Simulation summary

| Formula | Symmetry | System | Functional | Remark | Result | measured |
|---|---|---|---|---|---|---|
| La2 O1 Sn1 | #122 | - | DFT-r2SCAN | - | V/N 27.6 Å3/atom | - |
| Nb2 O6 Rh1 | #136 | - | DFT-r2SCAN | - | total magnetic moment per atom 0.00 μ_B/atom | - |
| Ho1 Li1 S2 | #166 | - | DFT-r2SCAN | - | V/N 20.1 Å3/atom | - |
| GeMoO5 | P4/n | - | DFT-HSE06 | - | calculated direct gap Eg^dir 4.22 eV; calculated E_gap with SO coupling 3.92 eV | - |
| KCu3Ni3Ga(P2O7)4 | P1 | - | r²SCAN+U | - | largest atomic magnetic moment 1.73 μ_B; magnetic polarization J 0.02 T; FM stabilisation energy against the most favourable competing order -6.3 meV per magnetic atom | - |
| NaMg2InTe4 | Pmn21 | - | the study of doping limits (r²SCAN+rVV10, against HSE06's band edges) | - | p-type pinning level E_pin − E_VBM 1.02 eV; depth of the n-type pinning level below the bottom of the conduction band 0.80 eV; doping limit (lesser of n-type and p-type) 0.80 eV | - |
| K1 Ni1 O2 | #12 | - | r²SCAN+U | - | V/N 17.2 Å3/atom | - |
| Ge1 O4 Si1 | #20 | - | DFT-r2SCAN | - | calculated density 3.18 g/cc; E_compound − E_competing phases 51 meV per atom; cohesive energy Ec 5.69 eV/atom | - |
| Cu17 S10 Te3 | #5 | - | DFT-r2SCAN | - | modulus of rigidity (G) 22 GPa; modulus of elasticity in tension 60 GPa | - |
| Pb2MgNb2O10 | P21 | start: r²SCAN | G0W0@r²SCAN | - | smallest direct quasiparticle gap from G0W0 on top of r2SCAN 1.82 eV; offset of the smallest direct gap above the band gap in G0W0 starting from r2SCAN 0.00 eV | - |
| chalcopyrite CuBSe2 | - | - | r²SCAN+rVV10 | - | total magnetic moment per atom 0.00 μ_B/atom | - |
| LuAP (LuAlO3) | #194 | - | DFT-r2SCAN | - | bulk modulus 200 GPa | - |
| Cd7 Ge1 Si1 Te31 Zn24 | #160 | - | DFT-r2SCAN | - | modulus of rigidity (G) 22 GPa; modulus of elasticity in tension 57 GPa | - |
| Tl3SbS3 | R3m | - | r²SCAN+rVV10 | - | E_f -0.37 eV/atom | - |
| B1 F4 Na1 O4 S1 Sr1 | #59 | - | DFT-HSE06 | - | calculated direct gap Eg^dir 7.14 eV; calculated density 2.95 g/cc; E_compound − E_competing phases 41 meV per atom | - |
| K2H6C3(HCO3)2 | #15 | - | DFT-HSE06 | - | calculated direct gap Eg^dir 6.91 eV | - |
| Hf1 O6 Sr1 Te1 | #149 | - | PBE0 | - | total magnetic moment per atom 0.00 μ_B/atom | - |
| beta-silver telluride | #14 | - | DFT-HSE06 | - | calculated bandgap 0.55 eV | band gap 0.1 eV (α, monoclinic) |
| C11 Ta5 Tm6 | #166 | - | DFT-r2SCAN | 4f moments left out | total magnetic moment per atom 0.00 μ_B/atom | - |
| Ge1 Lu1 Se3 | #14 | (102) surface plane | r²SCAN+D4 | - | surface energy γ 0.28 J m-2 | - |
| BaSc3Ru2Ge | I4/mmm | - | DFT-r2SCAN | - | surface energy of the most stable facet and termination 0.21 J m-2; WF of the most easily formed facet in its most stable termination 2.39 eV | - |
| Sr2TiVO6 | I4/mmm | ion: O, by: vacancy, directions: 3 | r²SCAN+U (on a learned potential's structures, which DFT didn't relax again where its forces were small, with any size correction from that potential's own relaxations) | here with no correction for the supercell's size | 3D O vacancy migration barrier 0.51 eV | - |
| Rb6BaCa4Zr3O14 | C2/m | - | an optimally tuned hybrid (PBE-based, with a spin-orbit correction) | - | calculated difference between the minimum direct gap and the fundamental gap with the optimally tuned hybrid functional 0.02 eV | - |
| Mo1 O6 Te1 | #14 | - | r²SCAN+U | - | bulk modulus 80 GPa | - |